{"compound": "MnFe3Si4", "space_group": "R3, No. 146", "method": "r²SCAN", "modulus of elasticity in shear [GPa]": 115, "elastic modulus [GPa]": 292}
{"compound": "nickel aluminate (NiAl2O4)", "space_group": "Imma, No. 74", "method": "r²SCAN+U", "modulus of elasticity in shear [GPa]": 82, "elastic modulus [GPa]": 218}
{"compound": "potassium ozonide (KO3)", "space_group": "I4/mcm, No. 140", "method": "r²SCAN", "modulus of elasticity in shear [GPa]": 11, "elastic modulus [GPa]": 28}
{"compound": "D022 VPt3", "space_group": "I4/mmm, No. 139", "method": "r²SCAN", "modulus of elasticity in shear [GPa]": 119, "elastic modulus [GPa]": 309}
{"compound": "Dy3Co6Sn5", "space_group": "Immm, No. 71", "method": "r²SCAN", "modulus of elasticity in shear [GPa]": 56, "elastic modulus [GPa]": 143}
{"compound": "SrWN3", "space_group": "P1, No. 1", "method": "r²SCAN", "modulus of elasticity in shear [GPa]": 60, "elastic modulus [GPa]": 154}
{"compound": "strontium tetraborate (SrB4O7)", "space_group": "Pmn21, No. 31", "method": "r²SCAN", "modulus of elasticity in shear [GPa]": 131, "elastic modulus [GPa]": 310}
{"compound": "CaV2O5", "space_group": "Pmmn, No. 59", "method": "r²SCAN", "modulus of elasticity in shear [GPa]": 49, "elastic modulus [GPa]": 122}
{"compound": "Fe3Al2Sn4", "space_group": "Cmcm, No. 63", "method": "r²SCAN", "modulus of elasticity in shear [GPa]": 39, "elastic modulus [GPa]": 102}
{"compound": "La4Ir6O19", "space_group": "I23", "method": "r²SCAN", "modulus of elasticity in shear [GPa]": 63, "elastic modulus [GPa]": 164}
{"compound": "Tb3Pt2Cd3", "space_group": "P-62m, No. 189", "method": "r²SCAN", "modulus of elasticity in shear [GPa]": 28.9, "elastic modulus [GPa]": 78}
{"compound": "VRe2O9", "space_group": "P4/ncc", "method": "r²SCAN+rVV10", "modulus of elasticity in shear [GPa]": 30, "elastic modulus [GPa]": 70}
{"compound": "β-Na2CuP2O7", "method": "r²SCAN+U", "modulus of elasticity in shear [GPa]": 27, "elastic modulus [GPa]": 69}
{"compound": "CuGa2AsTe2", "space_group": "I-4m2, No. 119", "method": "r²SCAN", "modulus of elasticity in shear [GPa]": 33, "elastic modulus [GPa]": 83}
{"compound": "Ni4Rh", "space_group": "I4/mmm, No. 139", "method": "r²SCAN", "modulus of elasticity in shear [GPa]": 110, "elastic modulus [GPa]": 285}
{"compound": "NaSnSbTe3", "space_group": "P3m1, No. 156", "method": "r²SCAN+rVV10", "modulus of elasticity in shear [GPa]": 21, "elastic modulus [GPa]": 52}
{"compound": "Sc4Pd7Ge6", "space_group": "Im-3m, No. 229", "method": "r²SCAN", "modulus of elasticity in shear [GPa]": 54, "elastic modulus [GPa]": 143}
{"compound": "Ti3NbAl2", "space_group": "P-3m1, No. 164", "method": "r²SCAN", "modulus of elasticity in shear [GPa]": 68.3, "elastic modulus [GPa]": 174}
{"compound": "CdZn4Se4S", "space_group": "Imm2, No. 44", "method": "r²SCAN+rVV10", "modulus of elasticity in shear [GPa]": 27, "elastic modulus [GPa]": 70.2}
{"compound": "Ni4AlGe3", "space_group": "Cm, No. 8", "method": "r²SCAN", "modulus of elasticity in shear [GPa]": 72, "elastic modulus [GPa]": 187}
{"compound": "CrGeSbO6", "space_group": "P42nm, No. 102", "method": "r²SCAN+U", "modulus of elasticity in shear [GPa]": 128, "elastic modulus [GPa]": 324}
{"compound": "LaRhPdGe2", "space_group": "P4/nmm", "method": "r²SCAN", "modulus of elasticity in shear [GPa]": 53, "elastic modulus [GPa]": 140}
{"compound": "SbS", "space_group": "P-3m1, No. 164", "method": "r²SCAN+rVV10", "modulus of elasticity in shear [GPa]": 19, "elastic modulus [GPa]": 47}
{"compound": "Ga4Al2O9", "space_group": "P-3c1", "method": "r²SCAN", "modulus of elasticity in shear [GPa]": 119, "elastic modulus [GPa]": 308}